Calculated properties

Task: estimate the r2SCAN with HSE06 band edges result for Cu-site B in cuprite (copper(I) oxide).
Answer: ZPL energy for electron capture by the +1 charge state 1.08 eV, reorganisation energy λ for electron capture by a centre of charge +1 0.27 eV, mean phonon energy ħω for electron capture at q = +1 26 meV, lower-bound Huang-Rhys factor for capture of an electron by the defect with charge +1 10.4, classical ΔE_b for nonradiative electron capture at charge +1 0.60 eV and emission bandwidth at 300 K for electron capture by a center of charge +1 0.29 eV

Task: estimate the r2SCAN on HSE06 geometries result for Cu replacing Zr (CuZr) in monoclinic O2Zr (P2_1/c) (charge 0, spin 1/2, about C1 symmetry, nucleus: Zr with 7 O at 2.05 to 2.28 Å, 2.11 Å from the atom with the most spin).
Answer: Voronoi atomic spin population ρ -0.011 electrons

Q: What does ωB97M-V//ωB97X-D3(BJ) give for the gas-phase dissociative electron attachment e⁻ + BF3(NCMe) → BF3⁻ + MeCN (NCMe: acetonitrile) (remark: not checked against measurements)?
A: The thermochemical threshold E_th(0 K) is 0.89 eV.

Task: estimate the r2SCAN+rVV10 result for a free-standing (010) film of 4 cation layers cut from polar orthorhombic (Pca21) HfO2 (polar axis c, with 2 × (O replaced by 2 F) on each face per 26 Å² cell) (remark: the same calculation in HSE06 missed its lab check; it may have no barrier to the lower form; only metastable; the k-mesh can miss a band edge).
Answer: ionization energy from the bulk VBM at the surface with the higher vacuum level 10.09 eV and depth of the bulk valence band maximum below the lower of the two surface vacuum levels 7.78 eV

Task: estimate the CCSD(T)//ωB97X-D3(BJ) result for the dissociative (e,2e) reaction of gas-phase BF2(NH3) leading to neutral BF(NH3) and the F⁺ ion (remark: not checked against measurements; a ligand is only loosely held, with no true bond).
Answer: thermochemical threshold E_th(0 K) 22.75 eV

Task: estimate the RPBE//rev-vdW-DF2 result for the reaction Al(N(CH3)2)2(Cp)* → Al(N(CH3)2)(Cp)* + N(CH3)2* on Al-terminated Al3Ta(110).
Answer: energy barrier for the surface reaction from the adsorbed initial state 0.50 eV and transition-state energy referenced to the vapour-phase reactant -0.53 eV

Q: What does PBE0-D3(BJ)/SMD//B3LYP-D4 with 12 explicit outer waters give for the aqueous half-reaction [AuCl(H2O)3]²⁺ + 2 e⁻ ⇌ [AuCl(H2O)] + 2 H2O (remark: the method's mean absolute error on like measurements is 0.19 V)?
A: The standard reduction potential vs. SHE is 1.43 V.

Task: estimate the scalar-relativistic ωB97M-V result for the Li–Ti pair (neutral atoms, isolated) (lowest-energy electronic solution found, vs. two non-interacting atoms) (remark: not checked against measurements).
Answer: interaction potential at an internuclear distance of 0.3 Å 688.5 eV, interaction potential at an internuclear distance of 0.35 Å 474.4 eV, interaction potential at an internuclear distance of 0.4 Å 337.0 eV, interaction potential at an internuclear distance of 0.45 Å 246.9 eV, interaction potential at an internuclear distance of 0.5 Å 186.5 eV and interaction potential at an internuclear distance of 0.6 Å 113.8 eV